Computed values

Compound & Space group & Functional & Remark & Formation energy per atom [eV per atom] \\
\hline
Ga₂AlAs₂Sb & I4̄m2 & SCAN & doubtful: it includes the strain energy of another functional's geometry & -0.3 \\